First-principles data

At the DFT (r2SCAN) level, a (001)-oriented film of AuCuIn (slab thickness of about 14 Å, indexed in the ordered cell, In atoms nearest the surface replaced with Sn) (remark: doubtful) shows a mean density of states in a window of roughly ±0.2 eV centred on EF of 0.381 states/eV per atom.
According to r2SCAN+D3(BJ), CGeSi (I-4m2, No. 119) has a mean density of states in a window of roughly ±0.2 eV centred on EF of 0.115 states/eV per atom.
At the r2SCAN+D3(BJ)-ATM level, AlSr6Zn5(100) surface (Cmmm, No. 65) (thickness t = 8.1 Å) shows a mean density of states in a window of roughly ±0.2 eV centred on EF of 0.889 states/eV per atom.
According to DFT-PBEsol, the (010) surface of LaCoAl (P21/c) (8.8 Å film) has a mean density of states in a window of roughly ±0.2 eV centred on EF of 0.780 states/eV per atom.
According to hybrid DFT (HSE06), Al3Pt2Ru2Ti(110) surface (P4mm, No. 99) (thickness t = 4.4 Å) has a mean density of states in a window of roughly ±0.2 eV centred on EF of 0.453 states/eV per atom.
According to DFT-PBEsol, Mn3Ni5Pt2(110) surface (Pmmm, No. 47) (thickness t = 6.3 Å) has a mean density of states in a window of roughly ±0.2 eV centred on EF of 1.334 states/eV per atom, a spin polarization near EF of -8.93 % and a max. atomic spin moment ms of 3.685 μ_B.
At the hybrid DFT (HSE06) level, the (10-10) surface of Y3Pt2AgIn3 (P-62m) (6.7 Å film) shows a mean density of states in a window of roughly ±0.2 eV centred on EF of 0.626 states/eV per atom.
According to v2-sregTM, the (001) surface of Ca2Pd6Sb (C2/m) (12.1 Å film) has a mean density of states in a window of roughly ±0.2 eV centred on EF of 0.442 states/eV per atom.
At the optB88-vdW level, a (100)-oriented film of Ge2LaPtRh (slab thickness of about 8 Å, indexed in the ordered cell, Pt atoms nearest the surface replaced with Ru) shows a mean density of states in a window of roughly ±0.2 eV centred on EF of 0.516 states/eV per atom.
According to optB88-vdW, GaRhSr(100) surface (P4/nmm, No. 129) (thickness t = 8.7 Å) (remark: doubtful) has a mean density of states in a window of roughly ±0.2 eV centred on EF of 0.524 states/eV per atom.
At the DFT (LDA) level, Cu2MgZn4(0001) surface (R-3m, No. 166) (thickness t = 12.4 Å) shows a mean density of states in a window of roughly ±0.2 eV centred on EF of 0.294 states/eV per atom.
At the HSE12s level, a (001)-oriented film of CoTi2 (film thickness ~10 Å, {100}-oriented with respect to the parent cubic axes, V in place of the outermost Ti) shows a mean density of states in a window of roughly ±0.2 eV centred on EF of 0.426 states/eV per atom, a spin polarization near EF of 56.39 % and a max. atomic spin moment ms of 1.798 μ_B.
At the GAM level, Co3Ge3PdSi(010) surface (Cm, No. 8) (thickness t = 8.9 Å) shows a mean density of states in a window of roughly ±0.2 eV centred on EF of 0.672 states/eV per atom.
According to DFT (r2SCAN), CoW(10-10) surface (R-3m, No. 166) (thickness t = 4.6 Å) has a mean density of states in a window of roughly ±0.2 eV centred on EF of 0.982 states/eV per atom, a spin polarization near EF of -24.81 % and a max. atomic spin moment ms of 1.531 μ_B.
At the SG4 level, Nb3Ta10(010) surface (P-1, No. 2) (thickness t = 16.2 Å) shows a mean density of states in a window of roughly ±0.2 eV centred on EF of 1.330 states/eV per atom.
According to optPBE-vdW, the (100) surface of CrB-type YGe (Cmcm) (4.2 Å film) has a mean density of states in a window of roughly ±0.2 eV centred on EF of 0.637 states/eV per atom.
According to DFT (r2SCAN), Al4Co5Ga(110) surface (P4/mmm, No. 123) (thickness t = 6.0 Å) has a mean density of states in a window of roughly ±0.2 eV centred on EF of 0.732 states/eV per atom.
At the hybrid DFT (HSE06) level, a (001) film of Rh3Ni4 (about 12 Å thick ({100} on the underlying cubic axes), with Ir for the outermost Rh) shows a mean density of states in a window of roughly ±0.2 eV centred on EF of 0.525 states/eV per atom, a spin polarization near EF of -36.93 % and a max. atomic spin moment ms of 1.025 μ_B.
At the DFT (r2SCAN) level, NbW (Cmmm) shows a mean density of states in a window of roughly ±0.2 eV centred on EF of 0.668 states/eV per atom and a mean carrier speed at the Fermi energy of 7.089 10⁵ m/s.
According to DFT-PBEsol, AlInPSb (P2_1/m, No. 11) has a mean density of states in a window of roughly ±0.2 eV centred on EF of 0.297 states/eV per atom.
At the DFT (LDA) level, N2OZr6(001) surface (Pnnm, No. 58) (thickness t = 4.9 Å) shows a mean density of states in a window of roughly ±0.2 eV centred on EF of 0.643 states/eV per atom.
At the hybrid DFT (HSE06) level, CHf2N3Nb2 (P2/m, No. 10) shows a mean density of states in a window of roughly ±0.2 eV centred on EF of 0.322 states/eV per atom.
According to optB88-vdW, C4Ta2WZr(11-20) surface (R3m, No. 160) (thickness t = 7.9 Å) has a mean density of states in a window of roughly ±0.2 eV centred on EF of 0.445 states/eV per atom.
According to r2SCAN+SOC, SSc3Se2(001) surface (Immm, No. 71) (thickness t = 22.8 Å) has a mean density of states in a window of roughly ±0.2 eV centred on EF of 0.493 states/eV per atom.